Computed values

[rev-vdW-DF2] In in place of one Mo atom 4.6 Å below the Mo/Si-terminated tetragonal MoSi2(110) surface (remark: this method missed its lab check on pure metals): substitution energy E_sub with InH3 gas minus 3/2 H2 as the In reservoir and solid Mo as the Mo reservoir = 2.84 eV
[PBEsol on r2SCAN+rVV10 geometries] wurtzite GaN(0001) thin-film capacitor with its top and bottom V(110) electrodes shorted together, 8 cation planes, bcc V electrodes pseudomorphically strained to the film, single domain (remark: not checked against measurements; an interface reacted; a band edge is near the Fermi level in r2SCAN+rVV10, so carriers may spill into the film): electric field in the film perpendicular to the interfaces (positive in the polarisation direction) = 5.8 MV/cm
[HSE06] carbon interstitial (C_i) in the vicinity of the SiO2–4H-SiC(11-20) interface, at a depth of 2.5 Å in amorphous SiO2 from interface 2, first shell of 2 O + 1 Si for defect charge +2 and 2 O + 1 Si for -2 (remark: one site in one model; includes a wider rearrangement of the stack; its rebonding leaves an atom further out short of a bond; the defect moves or rebonds away from this site; not converged with the cell's size; this method missed its lab check): effective Hubbard correlation energy U of the defect at charge +1 = 1.18 eV
[r²SCAN] low quartz (SiO2), F_O-V_O pair, total spin moment of 1 μB in the +2 charge state and 0 μB in the +1 charge state, with a metastable structure in the +1 charge state (remark: one charge is never the lowest (negative U); the pair isn't bound at some charges; such barriers missed their lab check, and real ones can be far lower): activation barrier for capture of an electron at charge +2, Marcus model = 1.55 eV, classical barrier for hole capture at charge state +1 (configuration-coordinate diagram) = 0.00 eV, Marcus-theory energy barrier to hole capture, initial charge +1 = 0.00 eV
[TASK] interstitial O near the interface of amorphous SiO2 on amorphous InGaZnO4, 6.2 Å into the amorphous SiO2 from interface 2, bonded to 1 O + 1 Si at charge 0 (remark: one site in one model; shallow levels aren't counted): q for E_VBM ≤ EF ≤ E_CBM in a-InGaZnO4 = 0.00 e
[DD-RSH-CAM] antimonselite (Sb2Se3), H_i (remark: a lower state may be missing; this method missed its lab check): (+/-) CTL above the VBM = 1.00 eV, (+/-) CTL below the CBM = 0.37 eV
[PBEsol ΔSCF on r2SCAN geometries] 2H-MoS2 (space group P63/mmc), Cl_S-N_S pair, 2H polytype, at the measured lattice, charge 0, atom: Cl with 3 Mo at 2.52 Å, 1 N at 2.75 Å and 6 S at 3.18 to 3.19 Å, part of the defect (remark: such values missed their lab check, which had only other elements): Cl 2p binding energy minus that of chlorine substituting for sulfur in charge state +1 = -0.91 eV
[TASK on r2SCAN geometries] Zn2SnO4 (P4122) with Sb on 12.5% of the Zn sites (3.1×10²¹ cm⁻³), periodic array of neutral dopants, site beside 4 O, at the undoped r2SCAN lattice, site symmetry 2, no spin-orbit coupling (remark: not checked against measurements; the mass is rough, as the band is strongly mixed): relative band velocity at EF (doped/undoped, with the dopant-array band-folding correction) = 0.76
[rev-vdW-DF2] Mo(CH2CHCH2)4 adsorbed on Mo(110) precovered with 9.1 CO per nm², 1.75 nm² cell (remark: this method missed its lab check on clean surfaces; includes a transfer of charge that depends on the cell, and is probably overstated; it binds differently on the clean surface): adsorption energy difference from the bare surface (positive if weaker) = 1.55 eV
[HSE06 on r2SCAN geometries] non-crystalline Ga-Zn oxide of metal composition Ga:Zn = 5:1, Ga atom (with a share of the trapped electrons; neighbours O at 1.92, 1.92, 2.11 and 2.27 Å; nearest metal Ga at 2.43 Å; 1.69 Å from the defect) at an O vacancy holding one H (charge -1; as H on metal; the missing O was bonded to 3 Ga and 1 Zn; nearest metals Ga at 1.6 Å, Ga at 1.7 Å, Ga at 2.3 Å, Zn at 2.6 Å and Ga at 3.4 Å) (remark: such values missed their lab check; a learned potential made the glass; metals trap two of the electrons): ⁷¹Ga quadrupolar coupling constant C_Q = -28.4 MHz, electric-field-gradient (EFG) asymmetry η = 0.83
[HSE06] zinc blende InP, O_P-S_P pair, charge +1, spin 1/2, about Cs symmetry, nucleus: S with 4 In at 2.63 to 2.72 Å, part of the defect, 2.72 Å from the atom with the most spin (remark: this charge is never the stable one; the isotropic part lacks core polarization): ³³S principal hyperfine coupling constant of smallest magnitude = 16.5 MHz, sulfur-33 hyperfine interaction principal value of second-largest magnitude = 16.7 MHz, ³³S HFC tensor principal component (largest in magnitude) = 22.5 MHz
[r2SCAN ΔSCF] wurtzite GaN (space group P63mc), Be on Ga's site next to O on N's site, charge 0, atom: Be with 3 N at 1.73 Å, part of the defect (remark: such values missed their lab check, which had only other elements): Be 1s binding energy minus that of beryllium substituting for gallium in charge state -1 = 0.86 eV
[r2SCAN+rVV10 on r2SCAN geometries] an extra Rh atom in amorphous SiO2 of ordinary density, built by bond switching, charge +1, Fermi level at mid-gap, mean over cells' lowest sites (remark: not checked against measurements; the glass is a bond-switching model): solution energy referenced to bulk Rh = 3.58 eV, E_sol (ref. free Rh atom) = -2.21 eV
[B3LYP-D4/C-PCM] third intermediate in the aqueous cleavage of the Si-Si bond of SiH(NH2)2-SiH3 (a cluster model of silicon-rich nitride) by water, 3 further explicit waters, in pure water, associative path; at this point: adduct: Si–Si(leaving group) distance = 2.448 Å
[ωB97X-D3(BJ)] transition state of the gas-phase abstraction Rh(MeCp)(chd) + CH3 → Rh(cyclo[CH2CHCHCHCHCH])(MeCp) + CH4, doublet path; chd: 1,3-cyclohexadiene: C-H distance (breaking bond) = 1.26 Å, C-H Mayer bond order (breaking bond) = 0.59, forming C–H bond length = 1.46 Å, Mayer bond order between the bond-forming C and H atoms = 0.45
[ωB97M-V/SMD//B3LYP-D4] the aqueous cleavage of the Si-N bond of SiF3-N(CH3)SiH3 (a cluster model of SiCN) by OH⁻, 3 further explicit waters, etchant at 1 mol/L, an alternative to the lowest path found, associative path (remark: this method missed its lab check; ωB97M-V's Si-N barriers are far below those from measured etch rates): largest free energy barrier at 25 °C measured from the reactants or any preceding minimum = 56.3 kJ/mol
[r2SCAN+rVV10] threefold-coordinated (sp²) amorphous BN, reaction B-N + HCl → B-Cl + H-N of one molecule with one B-N bond, single typical site: bond length 1.44 Å, B under attack with 3 N neighbors, departing N with 3 B neighbors and angles to the bond of 110° and 119° (remark: the glass is a bond-switching model; the highest of 2 saddles; a higher saddle may lie on the way): computed electronic gap of the cell at k = 0 in the transition state (TS) = 2.42 eV
[HSE06//r2SCAN+rVV10] Si0.5Ge0.5(100) with the buckled-dimer p(2×2) reconstruction, originally bare, with an adsorbed Cl density of 1.6 atoms nm⁻², reaction 1/2 Cl2(g) → Cl(surface), 1.23 nm² slab cell (remark: r2SCAN+rVV10 missed its lab check on metals; one random arrangement of the alloy): avg. reaction energy, zero to current coverage = -2.38 eV
[r2SCAN+rVV10 on rev-vdW-DF2 geometries] uncoated NiAl(110) substrate, ordered monolayer of the thiol C11H22S (R-SH → RS* + ½ H2, R = undec-10-enyl), molecular coverage 4.33 nm⁻², 1 per periodic cell (remark: this kind of calculation missed its lab check; such changes were mostly too negative): work function difference (coated minus uncoated) = -1.07 eV
[HISS] monoclinic Ga2O3, Mo_Ga, 6-coordinate Ga site, mean Ga–O bond length 2.00 Å, spin-only moments 2 μB (charge +1) and 3 μB (charge 0) (remark: such barriers missed their lab check, and real ones can be far lower): classical barrier for electron capture at charge state +1 (configuration-coordinate diagram) = 0.12 eV, activation barrier for capture of an electron at charge +1, Marcus model = 0.12 eV
[r2SCAN on HSE06 geometries] baddeleyite (ZrO2), Mg_Zr-N_O pair, charge 0, spin 1/2, on the O site with 3 Zr at a mean 2.09 Å, about C1 symmetry, nucleus: N with 1 O at 1.37 Å, 2 Zr at 2.24 to 2.26 Å and 1 Mg at 2.39 Å, part of the defect and with the most spin (remark: in a test radical the isotropic part was over 25% off the all-electron value): isotropic part of the nitrogen-14 hyperfine tensor = 50.9 MHz, nitrogen-14 anisotropic hyperfine parameter (A∥ − a)/2 = 36.4 MHz
[HISS] α-quartz GeO2, V_O, spin state with total moment 0 μB for defect charge +2 and 1 μB for defect charge +1 (remark: one charge is never the lowest (negative U); an unsure charge correction; from an extrapolated curve; such values missed their lab check): lattice relaxation energy in charge state +1, starting from the relaxed structure of charge state +2 = 5.33 eV
[r2SCAN-D4//ωB97X-D3(BJ)] gas-phase protolysis TaH3Cp2 + CH3SH → TaH2(CH3S)Cp2 + H2 (remark: the same calculation in ωB97M-V missed its lab check on transition metals' reaction enthalpies): heat of reaction ΔH at 298 K = -50.9 kJ/mol
[harmonic transition-state theory on r2SCAN+rVV10//rev-vdW-DF2] the reaction SiI* + H* → HI* + Si* on Si-terminated TaSi2(10-12) precovered with 7.9 Si per nm², 1.53 nm² cell (remark: the same calculation in rev-vdW-DF2 missed its lab check on clean surfaces' barriers): log10 of the site-normalized backward rate constant in s⁻¹ at unit coverages, 300 °C = 11.8